Computed values

chalcopyrite ZnGeSb2, Sn_Sb center, 1 in 16 | PET-MAD-S 1.6 (machine-learned potential) | substitution energy E_sub 0.49 eV